With PBEsol on r2SCAN geometries, we obtain for Bi on Ir's site in amorphous Ir45Ta55 (mean over sites) (remark: not checked against measurements; a learned potential made the glass; only 2 sites gave a value) a substitution energy relative to bulk Bi and bulk Ir of 2.83 eV.
With rev-vdW-DF2, we obtain for CHOH adsorbed on Ru(0001) precovered with 1.3 cod per nm² (1.59 nm² cell, cod: 1,5-cyclooctadiene) (remark: an adsorbed state may be short-lived) a net QTAIM charge on the adsorbate of -0.47 e, an adsorption-induced work function change of -0.12 eV and a highest adsorbate normal-mode frequency (harmonic approximation) of 3466 1/cm.
With harmonic transition-state theory on optB88-vdW//rev-vdW-DF2, we obtain for dissociation of adsorbed Si2H6 into SiH3SiH2* and H* on the Co/Si-terminated (100) surface of CoSi at an EtCp precoverage of 1.9 nm⁻² (cell cross-section 1.56 nm^2) (remark: the same calculation in rev-vdW-DF2 missed its lab check on clean surfaces' barriers; it may split as it lands) a 200 °C forward rate constant, log10(k/s⁻¹) of 10.3, a 300 °C forward rate constant, log10(k/s⁻¹) of 10.8 and a 400 °C forward rate constant, log10(k/s⁻¹) of 11.2.
Calculations on an In atom (bonded to 6 O at 2.09 to 2.40 Å) (the higher in coupling of 2 such) in amorphous In-Ga-Zn-O (In:Ga:Zn = 10:1:1) (pristine, quenched model 6) with LAK on r2SCAN geometries (remark: such values missed their lab check, which had only other elements; a learned potential made the glass) yield a quadrupole coupling constant C_Q of ¹¹⁵In of 259 MHz.
With DD-PBE0 on HSE06 geometries, we obtain for the (Mg(Zr) + C(O)) complex in baddeleyite (ZrO2) (charge +1, spin 1/2, on the O site with 3 Zr at a mean 2.09 Å, about C1 symmetry, nucleus: Mg with 4 O at 1.95 to 2.05 Å and 1 C at 2.10 Å, part of the defect, 2.1 Å from the atom with the most spin) (remark: this charge is never the stable one; the sign means little, as η is near 1) a ²⁵Mg quadrupolar coupling constant CQ of 7.66 MHz.
Calculations on an O atom (neighbours Zn at 1.94 Å (which has 4 O), In at 2.09 Å (6 O), In at 2.27 Å (6 O), In at 2.30 Å (6 O)) in amorphous In-Zn oxide (In:Zn = 2:1) (defect-free, quenched sample 3) with LAK ΔSCF on r2SCAN geometries (remark: not checked against measurements; a learned potential made the glass) yield a XPS chemical shift ΔEb of the O 1s level relative to its mean in the defect-free film of -0.10 eV.
With r2SCAN+rVV10//rev-vdW-DF2, we obtain for the reaction CCH2CHCCCHCHC* → CH2CHCCCHCHC* + C* on Ir(100) (remark: the same calculation in rev-vdW-DF2 missed its lab check) a transition-state energy relative to the adsorbed reactant of 1.72 eV.
With harmonic transition-state theory on RPBE//rev-vdW-DF2, we obtain for the reaction Ru(Me-amd)2(CO)2* → Ru(Me-amd)2(CO)* + CO* on Al-terminated RuAl(100) precovered with 4.3 C2H5 per nm² (1.61 nm² cell, Me-amd: N,N'-dimethylacetamidinate) (remark: may be too fast, as any rise to the separated fragments isn't counted) a log10 γ (reaction probability per gas-phase collision with the surface, no blocking by the layer, 300 °C) of -60.7.
Calculations on a surface Si atom (bonded to 4 N; 0.6 Å below the adsorbate-free surface's top heavy atom) beside reacted NF3 (split into N (on N) and 3 × F (on Si)) on bare β-Si3N4(0001) (coverage 0.67 per nm²) with r2SCAN on r2SCAN+rVV10 geometries (remark: the surface is metastable, as it has a lower form; other products may be lower) yield a ground-state q_Bader(Si) of 2.95 e and a final-state partial charge on Si from Bader analysis, including the charge of the core hole of 2.61 e.
Calculations on the elementary step CH3NH2* + * → CH2NH2* + H* on NiAl(100) with Al termination with RPBE//rev-vdW-DF2 yield a transition-state energy relative to the adsorbed reactant of 1.41 eV and a transition-state energy relative to the gas-phase reactant of 0.47 eV.
With PBEsol, we obtain for the band of the rock of CH3 bonded to Si (mixed with the antisymmetric Si-C stretch of CH3 bonded to Si; the 2nd highest in wavenumber of 3 such; 2 modes per cell) at the reacting site after the step Si-H* + SiMe3(NMe2) → Si-SiMe3* + HNMe2 on H/Si(100)-(2×1) at 1 ML coverage (one H on each dimerized Si) (supercell cross-section 1.2 nm²) (remark: not checked against measurements; the product may have lower forms) an out-of-plane IR intensity per cell of 1.4 km/mol.
Calculations on an O atom (bonded to H and C; donating an H bond to F) of intact adsorbed HCOOH on F/a-HfO2 at 6.7 F atoms nm⁻² (coverage = 0.84/nm2) with r2SCAN ΔSCF on r2SCAN+rVV10 geometries (remark: not checked against measurements; one small patch, and a learned potential made the glass; the surface is metastable, as it has a lower form; at best metastable, as a reacted form is lower; a bond of the surface opens; less sure, as electrons probably drifted into a level that the hole pulls down) yield an O 1s binding energy shift relative to O bonded to H and C in gas-phase HCOOH of -0.82 eV and a core-hole screening contribution to the O 1s binding-energy shift relative to O bonded to H and C in gaseous HCOOH of -1.68 eV.